DFT results

| formula | symmetry | functional | result | expt. |
|---|---|---|---|---|
| NdTeCl | P4/nmm | r2SCAN+rVV10 shifted to the HSE06 gap | refractive index at 589 nm (across c) 3.22; refractive index at 589 nm (along c) 2.92 | - |
| C₁₁H₉BrN₄S | Pc, #7 | r2SCAN+rVV10 shifted to the HSE06 gap | refractive index at 589 nm (at 24° from a) 1.62; refractive index at 589 nm (along b) 1.96; refractive index at 589 nm (at 33° from c) 2.24 | - |
| cesium gold sulfide CsAu₃S₂ | P3̄m1, #164 | r2SCAN shifted to the HSE06 gap with spin–orbit coupling | refractive index at 589 nm (across c) 2.82; refractive index at 589 nm (along c) 2.43 | - |
| iridium bismuth phosphide IrBiP | P2₁/c, #14 | r2SCAN shifted to the HSE06 gap | refractive index at 589 nm (along b) 4.17; refractive index at 589 nm (at 55° from a) 4.99; refractive index at 589 nm (at 33° from c) 5.12 | - |
| francium magnesium cobalt fluoride FrMgCoF₆ | Imma, #74 | r2SCAN+U shifted to the HSE06 gap | refractive index at 589 nm (along a) 1.55; refractive index at 589 nm (along b) 1.57; refractive index at 589 nm (along c) 1.57 | - |
| Cs₂HfIBr₅ | I4mm, #107 | r2SCAN+rVV10 shifted to the HSE06 gap | refractive index at 589 nm (across c) 1.97; refractive index at 589 nm (along c) 2.00 | - |
| Na4Au2BiSb | Amm2 | r2SCAN shifted to the HSE06 gap with spin–orbit coupling | refractive index at 589 nm (along a) 2.55; refractive index at 589 nm (along b) 3.27; refractive index at 589 nm (along c) 4.04 | - |
| sodium palladium telluride Na₂PdTe₂ | Cmc2₁, #36 | r2SCAN+rVV10 shifted to the HSE06 gap | refractive index at 589 nm (along a) 4.47; refractive index at 589 nm (along b) 3.14; refractive index at 589 nm (along c) 3.57 | - |
| Na₃Y(PO₄)₂ | C2/m, #12 | r2SCAN shifted to the HSE06 gap | refractive index at 589 nm (at 21° from c) 1.61; refractive index at 589 nm (along b) 1.61; refractive index at 589 nm (at 21° from a) 1.63 | - |
| Li2CaCeCl8 | P-1 | r2SCAN+rVV10 shifted to the HSE06 gap | refractive index at 589 nm (at 46° from b) 1.77; refractive index at 589 nm (at 24° from c) 1.85; refractive index at 589 nm (at 33° from a) 1.88 | - |
| calcium iron oxide CaFe₂O₄ | Pmmn, #59 | r2SCAN+U shifted to the HSE06 gap | refractive index at 589 nm (along a) 2.15; refractive index at 589 nm (along b) 2.01; refractive index at 589 nm (along c) 2.16 | - |
| PbCrPa2O8 | Cmmm | r2SCAN shifted to the HSE06 gap | refractive index at 589 nm (along a) 2.71; refractive index at 589 nm (along b) 1.73; refractive index at 589 nm (along c) 0.86 | - |
| rubidium sodium lead oxide RbNaPbO₃ | C2/c, #15 | r2SCAN shifted to the HSE06 gap | refractive index at 589 nm (perpendicular to the bc plane) 1.92; refractive index at 589 nm (along c) 1.99; refractive index at 589 nm (along b) 2.03 | - |
| K2Nd2IrO7 | R-3c | r2SCAN shifted to the HSE06 gap | refractive index at 589 nm (across c) 2.79; refractive index at 589 nm (along c) 2.69 | - |
| Li(NH₃)At | P2₁, #4 | r2SCAN+rVV10 shifted to the HSE06 gap | refractive index at 589 nm (along b) 1.81; refractive index at 589 nm (perpendicular to the ab plane) 1.84; refractive index at 589 nm (along a) 1.87 | - |
| sodium dysprosium thulium telluride Na₃DyTm₂Te₆ | C2/m, #12 | r2SCAN+rVV10 shifted to the HSE06 gap | refractive index at 589 nm (perpendicular to the ab plane) 2.70; refractive index at 589 nm (along b) 3.00; refractive index at 589 nm (along a) 3.00 | - |
| rubidium calcium hafnium oxide Rb₂CaHf₃O₈ | R3m, #160 | r2SCAN shifted to the HSE06 gap | refractive index at 589 nm (across c) 1.84; refractive index at 589 nm (along c) 1.71 | - |
| barium lanthanum bromide BaLaBr₅ | C2/c, #15 | r2SCAN+rVV10 shifted to the HSE06 gap | refractive index at 589 nm (at 41° from c) 1.98; refractive index at 589 nm (along b) 2.03; refractive index at 589 nm (at 44° from a) 2.04 | - |
| defect stannite CdIn₂Te₄ | - | r2SCAN+rVV10 shifted to the HSE06 gap | refractive index at 589 nm (across c) 3.36; refractive index at 589 nm (along c) 3.44 | - |
| InGa2AlS6 | C2/c | r2SCAN shifted to the HSE06 gap | refractive index at 589 nm (at 27° from c) 2.60; refractive index at 589 nm (along b) 2.66; refractive index at 589 nm (at 39° from a) 2.73 | - |
| zirconium bromide ZrBr₃ | P6₃/mcm, #193 | r2SCAN+rVV10 shifted to the HSE06 gap | refractive index at 589 nm (across c) 2.09; refractive index at 589 nm (along c) 0.27 | - |
| monoclinic RbH2PO4 | P21/m | r2SCAN shifted to the HSE06 gap | refractive index at 589 nm (along b) 1.50; refractive index at 589 nm (at 9° from c) 1.52; refractive index at 589 nm (nearly perpendicular to the bc plane) 1.54 | RbH2PO4 (I-42d): refractive index = 1.5125 (at 500 nm, in the basal plane) |
| RaSr₂Po₃ | P3̄m1, #164 | r2SCAN+rVV10 shifted to the HSE06 gap | refractive index at 589 nm (across c) 2.85; refractive index at 589 nm (along c) 2.89 | - |
| Cu₂C₅NH₄SCl | Pc, #7 | r2SCAN shifted to the HSE06 gap | refractive index at 589 nm (at 35° from a) 1.93; refractive index at 589 nm (at 32° from c) 2.13; refractive index at 589 nm (along b) 2.40 | - |
| sodium chromium hydride Na₃Cr₂H₉ | P3̄m1, #164 | r2SCAN shifted to the HSE06 gap | refractive index at 589 nm (across c) 1.87; refractive index at 589 nm (along c) 1.84 | - |
| Hg5O4Cl2 | Ibam | r2SCAN shifted to the HSE06 gap | refractive index at 589 nm (along a) 2.38; refractive index at 589 nm (along b) 2.38; refractive index at 589 nm (along c) 2.41 | - |
| potassium actinium bismuth oxide K₄Ac₃BiO₈ | R3̄m, #166 | r2SCAN shifted to the HSE06 gap | refractive index at 589 nm (across c) 2.05; refractive index at 589 nm (along c) 1.92 | - |
| Hf-Zr-Ni-Bi compound Hf₂ZrNi₄Bi₄ | I4̄2m, #121 | r2SCAN shifted to the HSE06 gap | refractive index at 589 nm (across c) 5.12; refractive index at 589 nm (along c) 4.64 | - |
| C₂₆H₂₇NO₄ | P1, #1 | r2SCAN+rVV10 shifted to the HSE06 gap | refractive index at 589 nm (at 48° from b) 1.72; refractive index at 589 nm (at 51° from b) 1.72; refractive index at 589 nm (at 25° from c) 1.84 | - |
| CeBr₃Cl | Imma, #74 | r2SCAN+rVV10 shifted to the HSE06 gap | refractive index at 589 nm (along a) 2.37; refractive index at 589 nm (along b) 2.64; refractive index at 589 nm (along c) 2.15 | - |
| rubidium calcium uranium telluride Rb₂CaUTe₄ | P2/m, #10 | r2SCAN+rVV10 shifted to the HSE06 gap | refractive index at 589 nm (at 28° from c) 2.40; refractive index at 589 nm (along b) 2.65; refractive index at 589 nm (at 11° from a) 2.75 | - |
| europium tin iodide Eu₃SnI₈ | R3̄m, #166 | r2SCAN+rVV10 shifted to the HSE06 gap | refractive index at 589 nm (across c) 2.19; refractive index at 589 nm (along c) 2.08 | - |